{"formula": "In2Sc3N5", "sg": "C2/m, monoclinic", "case": "uniaxially strained by -2.25% along [001]", "xc": "DFT (PBE)", "calculated minimum vertical band gap [eV]": 1.498}
{"formula": "TiZr2HfO8", "sg": "I-42m, tetragonal", "case": "(110)-plane biaxial strain: -3%", "xc": "HSE06 hybrid DFT", "calculated minimum vertical band gap [eV]": 5.166}
{"formula": "HfTi3O8", "sg": "P2/m", "xc": "DFT (PBE)", "calculated minimum vertical band gap [eV]": 1.994}
{"formula": "Al2Ga4P5Sb", "sg": "Pm, monoclinic", "case": "in the Ga4Al2As5Sb lattice", "xc": "RPBE+D3", "calculated minimum vertical band gap [eV]": 0.260}